Crystal & Symmetry & Case & Functional & Remark & Formation energy from the elements [eV per atom] \\
\hline
Hf$_{2}$ZrS$_{5}$Se & #156 & - & r2SCAN+D3(BJ) & - & -1.83 \\
MgZnSi$_{2}$N$_{4}$ & #7 & - & MACE-MPA-0 (machine-learned potential) & - & -1.05 \\
Bi$_{4}$PO$_{4}$Cl & #12 & - & SevenNet-l3i5 (machine-learned potential) & - & -0.93 \\
PbSn & Pmma & - & PBE+SOC & doubtful: it includes the strain energy of another functional's geometry & 0.16 \\
BiSbTe$_{3}$ & #8 & - & PBE+D3(BJ) & - & -0.18 \\
Ge$_{3}$Si & #12 & - & SevenNet-l3i5 (machine-learned potential) & - & 0.01 \\
PbGe$_{5}$ & #4 & - & vdW-DF & - & 0.20 \\
MgSnZn$_{4}$O$_{6}$ & #8 & - & rSCAN & doubtful: it includes the strain energy of another functional's geometry & -1.66 \\
VSe2 & P-3m1 & sheet, 1 layer & PET-OMat-S (machine-learned potential) & not the ground state; doubtful: it includes the strain energy of another functional's geometry & -0.70 \\
Pb$_{3}$Sn$_{3}$S$_{3}$TeSe$_{2}$ & #8 & - & PBE+SOC & doubtful: it includes the strain energy of another functional's geometry & -0.45 \\
BaCP$_{2}$ & #166 & - & MACE-MPA-0 (machine-learned potential) & - & -0.03 \\
magnesium copper oxide MgCuO₂ & No. 38 & - & r²SCAN & - & -1.76 \\